First-principles data

formula & functional & remark & reaction entropy at 298 K and 1 bar [J/(mol K)] & zero-point contribution to the reaction enthalpy [kJ/mol] \\
\hline
reaction of Nb(N(CH$_3$)$_2$)5 with BH$_3$ in the gas phase to give NbH(N(CH$_3$)$_2$)4 and BH$_2$N(CH$_3$)$_2$ & ωB97X-D3(BJ) & - & 47.5 & 9.5 \\
gas-phase reaction of Ru(CH$_2$CHCH$_2$)$_2$ with HCl giving the oxidative-addition product RuH(CH$_2$CHCH$_2$)$_2$Cl & ωB97X-D3(BJ) & a species has a lower, rearranged form & -146.0 & 17.2 \\